Simulation summary

Crystal & Space group & Functional & Result \\
\hline
MgAl$_8$ & I4/mmm, tetragonal & r2SCAN & plasma energy ħω_p 10.20 eV; Fermi velocity v$_F$ (rms) 13.5 ×10⁵ m/s; product of resistivity and mean free path 6.77 ×10⁻¹⁶ Ω m²; lowest free-carrier plasma energy 10.13 eV; highest plasma frequency ω$_p$ in any direction 10.34 eV; ρ$_{0λ}$ along the best axis 6.46 ×10⁻¹⁶ Ω m² \\
YPd$_7$Ga$_2$ & I4/mmm, tetragonal & r2SCAN & plasma energy ħω_p 3.48 eV; Fermi velocity v$_F$ (rms) 6.78 ×10⁵ m/s; product of resistivity and mean free path 29.1 ×10⁻¹⁶ Ω m²; lowest free-carrier plasma energy 3.24 eV; highest plasma frequency ω$_p$ in any direction 3.59 eV; ρ$_{0λ}$ along the best axis 28.7 ×10⁻¹⁶ Ω m² \\
Pd$_{12}$AuB$_4$ & Im$\bar{3}$, cubic & r2SCAN & plasma energy ħω_p 3.70 eV; Fermi velocity v$_F$ (rms) 4.39 ×10⁵ m/s; product of resistivity and mean free path 17.1 ×10⁻¹⁶ Ω m² \\
Lu$_2$NS & P6$_3$/mmc, hexagonal & r2SCAN & plasma energy ħω_p 4.19 eV; Fermi velocity v$_F$ (rms) 5.64 ×10⁵ m/s; product of resistivity and mean free path 16.5 ×10⁻¹⁶ Ω m²; lowest free-carrier plasma energy 2.13 eV; highest plasma frequency ω$_p$ in any direction 4.91 eV; ρ$_{0λ}$ along the best axis 12.1 ×10⁻¹⁶ Ω m² \\
BaAu$_3$Al$_4$ & P4/mmm, tetragonal & r2SCAN & plasma energy ħω_p 5.63 eV; Fermi velocity v$_F$ (rms) 8.09 ×10⁵ m/s; product of resistivity and mean free path 13.3 ×10⁻¹⁶ Ω m²; lowest free-carrier plasma energy 3.93 eV; highest plasma frequency ω$_p$ in any direction 6.31 eV; ρ$_{0λ}$ along the best axis 10.6 ×10⁻¹⁶ Ω m² \\
La$_2$Rh$_2$PtSi$_3$ & Amm2, orthorhombic & r2SCAN & plasma energy ħω_p 3.24 eV; Fermi velocity v$_F$ (rms) 4.30 ×10⁵ m/s; product of resistivity and mean free path 21.4 ×10⁻¹⁶ Ω m²; lowest free-carrier plasma energy 2.86 eV; highest plasma frequency ω$_p$ in any direction 3.46 eV; ρ$_{0λ}$ along the best axis 18.3 ×10⁻¹⁶ Ω m² \\
TiMn2 & P63/mmc & r2SCAN & plasma energy ħω_p 2.03 eV; Fermi velocity v$_F$ (rms) 1.96 ×10⁵ m/s; product of resistivity and mean free path 25.4 ×10⁻¹⁶ Ω m²; lowest free-carrier plasma energy 1.54 eV; highest plasma frequency ω$_p$ in any direction 2.75 eV; ρ$_{0λ}$ along the best axis 14.1 ×10⁻¹⁶ Ω m² \\
TbCoSn$_2$ & P$\bar{1}$, triclinic & r2SCAN & plasma energy ħω_p 1.83 eV; Fermi velocity v$_F$ (rms) 3.17 ×10⁵ m/s; product of resistivity and mean free path 50.1 ×10⁻¹⁶ Ω m²; lowest free-carrier plasma energy 1.33 eV; highest plasma frequency ω$_p$ in any direction 2.17 eV; ρ$_{0λ}$ along the best axis 37.1 ×10⁻¹⁶ Ω m² \\
CrAl$_2$ & Cmcm, orthorhombic & r2SCAN & plasma energy ħω_p 3.71 eV; Fermi velocity v$_F$ (rms) 5.20 ×10⁵ m/s; product of resistivity and mean free path 19.3 ×10⁻¹⁶ Ω m²; lowest free-carrier plasma energy 0.90 eV; highest plasma frequency ω$_p$ in any direction 4.61 eV; ρ$_{0λ}$ along the best axis 12.4 ×10⁻¹⁶ Ω m² \\
Ni2SnGe & P-6m2 & r2SCAN & plasma energy ħω_p 6.90 eV; Fermi velocity v$_F$ (rms) 7.73 ×10⁵ m/s; product of resistivity and mean free path 8.39 ×10⁻¹⁶ Ω m²; lowest free-carrier plasma energy 4.86 eV; highest plasma frequency ω$_p$ in any direction 7.72 eV; ρ$_{0λ}$ along the best axis 6.77 ×10⁻¹⁶ Ω m² \\
Sc3NiRh2In3 & P-62m & r2SCAN & plasma energy ħω_p 3.62 eV; Fermi velocity v$_F$ (rms) 3.87 ×10⁵ m/s; product of resistivity and mean free path 16.0 ×10⁻¹⁶ Ω m²; lowest free-carrier plasma energy 3.28 eV; highest plasma frequency ω$_p$ in any direction 4.22 eV; ρ$_{0λ}$ along the best axis 12.9 ×10⁻¹⁶ Ω m² \\
Ba$_3$Au$_4$Sb$_4$ & C2/m, monoclinic & r²SCAN+rVV10 & plasma energy ħω_p 2.03 eV; Fermi velocity v$_F$ (rms) 5.03 ×10⁵ m/s; product of resistivity and mean free path 67.1 ×10⁻¹⁶ Ω m²; lowest free-carrier plasma energy 1.56 eV; highest plasma frequency ω$_p$ in any direction 2.43 eV; ρ$_{0λ}$ along the best axis 46.6 ×10⁻¹⁶ Ω m² \\
YSc$_2$Cu$_2$Ga$_2$ & R$\bar{3}$m, rhombohedral & r2SCAN & plasma energy ħω_p 2.18 eV; Fermi velocity v$_F$ (rms) 3.36 ×10⁵ m/s; product of resistivity and mean free path 36.6 ×10⁻¹⁶ Ω m²; lowest free-carrier plasma energy 1.84 eV; highest plasma frequency ω$_p$ in any direction 2.34 eV; ρ$_{0λ}$ along the best axis 31.8 ×10⁻¹⁶ Ω m² \\
NbVWRu & F$\bar{4}$3m, cubic & r2SCAN & plasma energy ħω_p 3.30 eV; Fermi velocity v$_F$ (rms) 4.11 ×10⁵ m/s; product of resistivity and mean free path 21.2 ×10⁻¹⁶ Ω m² \\
Ca$_2$Ni$_2$Al$_3$ & C2/m, monoclinic & r2SCAN & plasma energy ħω_p 4.07 eV; Fermi velocity v$_F$ (rms) 5.48 ×10⁵ m/s; product of resistivity and mean free path 17.9 ×10⁻¹⁶ Ω m²; lowest free-carrier plasma energy 3.05 eV; highest plasma frequency ω$_p$ in any direction 5.02 eV; ρ$_{0λ}$ along the best axis 14.3 ×10⁻¹⁶ Ω m² \\
Tl$_4$AgPu$_3$S$_8$ & R$\bar{3}$m, rhombohedral & r²SCAN+rVV10 & plasma energy ħω_p 0.53 eV; Fermi velocity v$_F$ (rms) 0.70 ×10⁵ m/s; product of resistivity and mean free path 152 ×10⁻¹⁶ Ω m²; lowest free-carrier plasma energy 0.48 eV; highest plasma frequency ω$_p$ in any direction 0.61 eV; ρ$_{0λ}$ along the best axis 139 ×10⁻¹⁶ Ω m² \\
Pd$_2$Cu$_9$Au & P4/mmm, tetragonal & r2SCAN & plasma energy ħω_p 6.55 eV; Fermi velocity v$_F$ (rms) 8.39 ×10⁵ m/s; product of resistivity and mean free path 10.4 ×10⁻¹⁶ Ω m²; lowest free-carrier plasma energy 6.52 eV; highest plasma frequency ω$_p$ in any direction 6.56 eV; ρ$_{0λ}$ along the best axis 10.3 ×10⁻¹⁶ Ω m² \\
Sc2GaGe & Amm2 & r2SCAN & plasma energy ħω_p 3.62 eV; Fermi velocity v$_F$ (rms) 3.95 ×10⁵ m/s; product of resistivity and mean free path 15.5 ×10⁻¹⁶ Ω m²; lowest free-carrier plasma energy 2.17 eV; highest plasma frequency ω$_p$ in any direction 4.95 eV; ρ$_{0λ}$ along the best axis 8.34 ×10⁻¹⁶ Ω m² \\
Mg$_2$Ga$_5$ & C2/m, monoclinic & r2SCAN & plasma energy ħω_p 8.35 eV; Fermi velocity v$_F$ (rms) 12.1 ×10⁵ m/s; product of resistivity and mean free path 8.97 ×10⁻¹⁶ Ω m²; lowest free-carrier plasma energy 8.16 eV; highest plasma frequency ω$_p$ in any direction 8.46 eV; ρ$_{0λ}$ along the best axis 8.64 ×10⁻¹⁶ Ω m² \\
YZr3Zn8 & P3m1 & r2SCAN & plasma energy ħω_p 3.12 eV; Fermi velocity v$_F$ (rms) 3.52 ×10⁵ m/s; product of resistivity and mean free path 19.7 ×10⁻¹⁶ Ω m²; lowest free-carrier plasma energy 2.83 eV; highest plasma frequency ω$_p$ in any direction 3.25 eV; ρ$_{0λ}$ along the best axis 18.8 ×10⁻¹⁶ Ω m² \\
Ru$_2$MnGa & P4/mmm, tetragonal & r2SCAN & plasma energy ħω_p 4.31 eV; Fermi velocity v$_F$ (rms) 4.32 ×10⁵ m/s; product of resistivity and mean free path 14.3 ×10⁻¹⁶ Ω m²; lowest free-carrier plasma energy 1.60 eV; highest plasma frequency ω$_p$ in any direction 5.16 eV; ρ$_{0λ}$ along the best axis 9.94 ×10⁻¹⁶ Ω m² \\
BaPdAu$_2$ & R$\bar{3}$m, rhombohedral & r2SCAN & plasma energy ħω_p 5.11 eV; Fermi velocity v$_F$ (rms) 7.12 ×10⁵ m/s; product of resistivity and mean free path 14.3 ×10⁻¹⁶ Ω m²; lowest free-carrier plasma energy 2.57 eV; highest plasma frequency ω$_p$ in any direction 5.99 eV; ρ$_{0λ}$ along the best axis 10.8 ×10⁻¹⁶ Ω m² \\
Li$_2$SrCu$_2$As$_2$ & R$\bar{3}$m, rhombohedral & r2SCAN & plasma energy ħω_p 1.65 eV; Fermi velocity v$_F$ (rms) 4.18 ×10⁵ m/s; product of resistivity and mean free path 81.0 ×10⁻¹⁶ Ω m²; lowest free-carrier plasma energy 1.33 eV; highest plasma frequency ω$_p$ in any direction 1.79 eV; ρ$_{0λ}$ along the best axis 72.7 ×10⁻¹⁶ Ω m² \\
Ga2Al & P4/mmm & r2SCAN & plasma energy ħω_p 10.40 eV; Fermi velocity v$_F$ (rms) 13.5 ×10⁵ m/s; product of resistivity and mean free path 6.56 ×10⁻¹⁶ Ω m²; lowest free-carrier plasma energy 9.82 eV; highest plasma frequency ω$_p$ in any direction 10.68 eV; ρ$_{0λ}$ along the best axis 6.31 ×10⁻¹⁶ Ω m² \\
Y$_3$RhAg & C2/m, monoclinic & r2SCAN & plasma energy ħω_p 2.51 eV; Fermi velocity v$_F$ (rms) 2.76 ×10⁵ m/s; product of resistivity and mean free path 23.0 ×10⁻¹⁶ Ω m²; lowest free-carrier plasma energy 2.26 eV; highest plasma frequency ω$_p$ in any direction 2.63 eV; ρ$_{0λ}$ along the best axis 21.0 ×10⁻¹⁶ Ω m² \\
ordered VTe$_{0.5}$Se$_{1.5}$ & Pm, monoclinic & r²SCAN+rVV10 & plasma energy ħω_p 2.30 eV; Fermi velocity v$_F$ (rms) 3.31 ×10⁵ m/s; product of resistivity and mean free path 35.9 ×10⁻¹⁶ Ω m²; lowest free-carrier plasma energy 1.48 eV; highest plasma frequency ω$_p$ in any direction 3.10 eV; ρ$_{0λ}$ along the best axis 22.9 ×10⁻¹⁶ Ω m² \\
La2Mg6In3 & P-62m & r2SCAN & plasma energy ħω_p 2.91 eV; Fermi velocity v$_F$ (rms) 4.09 ×10⁵ m/s; product of resistivity and mean free path 25.1 ×10⁻¹⁶ Ω m²; lowest free-carrier plasma energy 2.75 eV; highest plasma frequency ω$_p$ in any direction 3.22 eV; ρ$_{0λ}$ along the best axis 19.3 ×10⁻¹⁶ Ω m² \\
NiPd$_3$Cu$_{12}$ & P4/mmm, tetragonal & r2SCAN & plasma energy ħω_p 6.51 eV; Fermi velocity v$_F$ (rms) 7.01 ×10⁵ m/s; product of resistivity and mean free path 8.72 ×10⁻¹⁶ Ω m²; lowest free-carrier plasma energy 6.46 eV; highest plasma frequency ω$_p$ in any direction 6.54 eV; ρ$_{0λ}$ along the best axis 8.70 ×10⁻¹⁶ Ω m² \\
NbVW6 & P4/mmm & r2SCAN & plasma energy ħω_p 6.80 eV; Fermi velocity v$_F$ (rms) 8.50 ×10⁵ m/s; product of resistivity and mean free path 9.80 ×10⁻¹⁶ Ω m²; lowest free-carrier plasma energy 6.76 eV; highest plasma frequency ω$_p$ in any direction 6.89 eV; ρ$_{0λ}$ along the best axis 9.57 ×10⁻¹⁶ Ω m² \\
Ti2FeNi & Fm-3m & r2SCAN & plasma energy ħω_p 4.44 eV; Fermi velocity v$_F$ (rms) 3.01 ×10⁵ m/s; product of resistivity and mean free path 8.31 ×10⁻¹⁶ Ω m²; charge-current spin polarization P$_j$ 32 % \\
Ca2PdCuSb2 & P-6m2 & r2SCAN & plasma energy ħω_p 3.69 eV; Fermi velocity v$_F$ (rms) 6.88 ×10⁵ m/s; product of resistivity and mean free path 27.9 ×10⁻¹⁶ Ω m²; lowest free-carrier plasma energy 0.68 eV; highest plasma frequency ω$_p$ in any direction 4.50 eV; ρ$_{0λ}$ along the best axis 19.3 ×10⁻¹⁶ Ω m² \\
Sn$_4$Bi$_2$Sb & R$\bar{3}$m, rhombohedral & r²SCAN+rVV10 & plasma energy ħω_p 6.20 eV; Fermi velocity v$_F$ (rms) 11.2 ×10⁵ m/s; product of resistivity and mean free path 15.4 ×10⁻¹⁶ Ω m²; lowest free-carrier plasma energy 5.07 eV; highest plasma frequency ω$_p$ in any direction 6.69 eV; ρ$_{0λ}$ along the best axis 13.5 ×10⁻¹⁶ Ω m² \\